Simulation summary

(100)-oriented Ti5NbN6 surface (C2/m, #12), 4.5 Å film / GGA-PBEsol / surface energy: 2.99 J/m²
TiNbRu4Al2 (R-3m) / r2SCAN+D3(BJ) / density of states within about 0.4 eV of the Fermi level: 0.447 states/eV per atom